Calculated properties

Calculations on the Ir<sub>Si</sub> defect in beta-silicon nitride (charge 0, spin 1/2, about Cs symmetry, nucleus: Ir with 5 N at 1.86 to 2.49 Å, part of the defect and with the most spin) with DD-PBE0 on HSE06 geometries (remark: transition-metal guests' couplings missed their lab check; the orbital term is left out, and may be large; the isotropic part lacks core polarization) yield an anisotropic ¹⁹³Ir hyperfine constant b (A∥ = a + 2b) of 21.1 MHz.

With r2SCAN, we obtain for the recoil ejection of SiF3 from the surface of rearranged form of amorphous SiO2 with OH, then modified (added HF: 5.5 per nm²) (kick along the outward normal to the group SiF3 as a whole, which has 2 Si-O bonds to the surface and whose Si lies 1.77 Å below the highest atom, 1.45 nm² cell at 0 K) (remark: not checked against measurements; a learned potential made the glass) a neutral SiF<sub>3</sub> removal energy at frozen geometry of 10.07 eV.

With RPBE on r2SCAN geometries, we obtain for the recoil ejection of Ga(OH2) from the surface of initially bare amorphous InGaZnO4, then modified (added HCl: 12.0 per nm²) (kick along the outward normal to the group Ga(OH2) as a whole, which has 4 Ga-O bonds to the surface and whose Ga lies 6.90 Å below the highest atom, 1.16 nm² cell at 0 K) (remark: not checked against measurements; a learned potential made the glass) a neutral Ga(OH<sub>2</sub>) removal energy at frozen geometry of 11.94 eV.

Calculations on a 4-atom Sb cluster on TiN(111), with a full layer of NH in the places of the next N (lowest form found, unreacted with the surface) with RPBE (remark: the same calculation in r2SCAN+rVV10 missed its lab check; the intact adatom is only metastable; another search's cluster is lower in this method; an idealized termination) yield an energy gain per atom on clustering of isolated adatoms (positive if clustering is favorable) of 1.99 eV and an adatom detachment energy (one atom, final state an isolated adatom) of 3.20 eV.

Calculations on F on O's site next to Sn on Ga's site in beta-Ga2O3 (C2/m) (charge 0, on the O site with 3 Ga at 1.84 to 1.94 Å and the Ga site with 6 O at 1.94 to 2.07 Å, atom: O with 2 Ga at 1.82 to 1.83 Å and 1 Sn at 2.13 Å, 2.1 Å from the defect) with r2SCAN ΔSCF (remark: such values missed their lab check) yield an O 1s XPS chemical shift vs. the equivalent site in the defect-free crystal of -0.44 eV, an O 1s core-level shift with respect to the site-averaged pristine bulk value of -0.32 eV, an initial-state O 1s binding-energy shift with respect to the corresponding site in the pristine crystal of -0.22 eV and a core-hole screening component of the oxygen 1s XPS chemical shift vs. the same crystallographic site in the defect-free crystal of -0.22 eV.

Calculations on the reaction Mo(CH2CHCH2)Cp(CO)2* → Mo(CH2CHCH)Cp(CO)2* + H* on Mo(110) precovered with 9.1 NH per nm² (surface cell area 1.75 nm²) with RPBE//rev-vdW-DF2 (remark: the layer has a lower arrangement that the search missed; the layer rearranges into a higher form than its reference, and a lower one may exist) yield a transition-state energy relative to the gas-phase reactant of 1.65 eV.

With DD-PBE0 on HSE06 geometries, we obtain for Ga on Si's site next to interstitial H in zinc-blende SiGe (F-43m) (an ordered alloy, charge -1, spin 1/2, about Cs symmetry, nucleus: Ge with 4 Si at 2.39 to 2.40 Å, 5.8 Å from the atom with the most spin, mean of 2 alike) (remark: this charge is never the stable one; probably depends on the cell's size; the isotropic part lacks core polarization) an a<sub>iso</sub>(⁷³Ge) of -18.0 MHz and a ⁷³Ge axial hyperfine parameter b (defined by A∥ = a + 2b) of -0.22 MHz.

With PBEsol on HSE06 geometries, we obtain for the (S<sub>Si</sub> + Bi<sub>Si</sub>) complex in silicon (charge 0, spin 1/2, about Cs symmetry, nucleus: Bi with 3 Si at 2.62 Å, part of the defect, 3.82 Å from the atom with the most spin) (remark: probably depends on the cell's size) a Voronoi spin population of the atom of 0.008 electrons.